Simulation summary

At the HSE06 level, Sc5Ru4In in P4/mmm shows a theoretical band gap of 0.00 eV.
According to PBEsol, FePdSe4 in P2_1/c has a density of states within about 0.4 eV of the Fermi level of 0.637 states/eV per atom, a shear modulus (Hill average) of 58.17 GPa, a Young's modulus (Hill average) of 150.6 GPa, a Poisson's ratio (Hill average) of 0.295, a longitudinal speed of sound in a polycrystal of 5.099 km/s and a transverse speed of sound in a polycrystal of 2.752 km/s.
According to PET-OMAD-S (machine-learned potential), Mg4LaZn in Pmma has a lowest optical phonon at the zone centre (negative if imaginary) of 44.64 cm⁻¹.
According to r2SCAN, Nb3Cu2Al4 in C2/m has a volume of 15.3 Å³/atom.